Simulation summary

1. GaPt₂Si in Pmn2₁, orthorhombic: DFT-r2SCAN calculated density 13.15 g/cm³, E_hull (compound itself excluded from the hull) 11 meV atom⁻¹, cohesive energy (E_coh) 5.46 eV per atom, total density of states (TDOS) at EF 0.19 per eV per atom
2. Al₃LiNaSbTe₄ in Amm2, orthorhombic: r2SCAN+rVV10 calculated density 4.11 g/cm³, cohesive energy (E_coh) 3.35 eV per atom